DFT results

ZrCl on Al-terminated D0₂₃-ZrAl3(110) was studied in rev-vdW-DF2, where its shortest bond from adsorbate Zr to surface Al equals 2.78 Å and its Zr-Cl bond length within the adsorbate equals 2.37 Å.